DFT results

[DFT-PBEsol] BaTiO3 in the perovskite structure with 4 La and 4 Al substituting for Ba and Ti, respectively, per 8 f.u., one quasi-random cell, stress-free (remark: not checked against measurements): energy relative to 0.5 perovskite BaTiO3 + 0.5 perovskite LaAlO3 = 155.1 meV per formula unit